Calculated properties

compound & case & method & remark & minimum log10 ratio of the uptake rate on Cu(111) to that on SiO$_2$ at 350 °C & upper estimate of log10 of the uptake rate on Cu(111) relative to SiO$_2$ at 350 °C \\
\hline
Cu(111) (clean) vs. a-SiO$_2$ (4.1 OH nm⁻²) & initial uptake of Si(NCO)4 with no inhibitor, precursor at 10 Pa & transition-state theory on r2SCAN+rVV10 (no better than guessing on published processes) & this method missed its lab check on sticking probabilities; first steps on ideal surfaces, not a film's selectivity; one patch of a glass that a learned potential made; the limits are for a further step that takes 1 s or no time; the reference surface relaxed to a lower form; the slab has a lower form; this approach missed its lab check on selectivity; uptake on Cu(111) may be too high & -1.3 & 0.5 \\